{"formula": "CO2", "sg": "Ima2", "xc": "DFT (PBEsol)", "electron effective mass [m_0]": 1.06}
{"formula": "ordered Ge0.5Si0.5O2", "sg": "Pmmm", "xc": "DFT (PBEsol)", "atomic volume [A^3/atom]": 8.6}
{"formula": "Ba3CrNiO6", "sg": "R-3c", "xc": "PBE+U", "unit cell dimension a [angstrom]": 10.21, "unit-cell parameter c [angstrom]": 11.12}
{"formula": "Ba3Sn2", "sg": "P4_32_12", "xc": "DFT-LDA", "atomic volume [A^3/atom]": 36.8}
{"formula": "GaAl2PAs2", "sg": "P3m1", "case": "at 1.5 GPa", "xc": "DFT (PBEsol)", "change in cell volume [%]": -1.870}
{"formula": "RhCo", "sg": "P-3m1", "xc": "PET-OMat-S (machine-learned potential)", "B_0 [GPa]": 215}
{"formula": "ordered W0.5Mo0.5Se2", "case": "freestanding sheet, +1% biaxial strain in its plane", "xc": "HSE03", "calculated E_g [eV]": 1.69}
{"formula": "GaB5N4As2", "sg": "Amm2", "xc": "GFN1-xTB (tight binding)", "remark": "without LO-TO splitting", "maximum zone-center phonon frequency (no LO-TO splitting) [cm-1]": 1392}
{"formula": "Pd2RuPtSi8", "sg": "Pmm2", "xc": "DFT (PBE)", "heat of formation [eV/atom]": -0.32}
{"formula": "Pb2TiMoO6", "sg": "Fm-3m", "xc": "DFT-LDA", "remark": "doubtful: it includes the strain energy of another functional's geometry", "heat of formation [eV/atom]": -2.28}
{"formula": "Sc2LuAlO6", "sg": "R3", "xc": "SevenNet-0 (machine-learned potential)", "arithmetic mean of the Voigt and Reuss shear moduli [GPa]": 81.11, "E_VRH [GPa]": 211.6, "elastic modulus C11 [GPa]": 308.6, "elastic modulus C12 [GPa]": 146.9, "elastic modulus C13 [GPa]": 116.9, "elastic modulus C33 [GPa]": 257.4}
{"formula": "ordered PbS0.4Se0.6", "sg": "C2/m", "xc": "DFT (PBE)", "atomic volume [A^3/atom]": 29.2}
{"formula": "TaTiO4", "sg": "P2_1/c", "xc": "DFT (PBE)", "average Ti-site bond length (6 nearest neighbors) [angstrom]": 2.083}
{"formula": "Ga2AlN3", "sg": "R3", "xc": "DFT (PBE)", "atomic volume [A^3/atom]": 11.4}
{"formula": "HfCo2PdSi4", "sg": "Pm", "xc": "SevenNet-0 (machine-learned potential)", "arithmetic mean of the Voigt and Reuss shear moduli [GPa]": 43.78, "E_VRH [GPa]": 119.4, "Poisson's ratio (Hill)": 0.363, "isotropic aggregate V_P [km s⁻¹]": 5.142, "polycrystalline shear wave velocity [km s⁻¹]": 2.383, "Debye temperature (elastic) [K]": 332.6}
{"formula": "ZrTiV2Co4Si4", "sg": "Pm", "xc": "DFT (PBE)", "minimum distance from Si to its nearest neighbors [angstrom]": 2.247, "longest Si bond length in the first coordination shell [angstrom]": 2.704}